DFT results

[PBEsol+DMFT] Cr5Te6Se2 (C2/m), neutral Te on the Cr site (Te_Cr) (next to 2 Se and 4 Te), 26-atom cell: largest long-lived d-shell local moment in the paramagnetic state = 3.338 Bohr magnetons, maximum instantaneous local moment of a d shell = 3.570 Bohr magnetons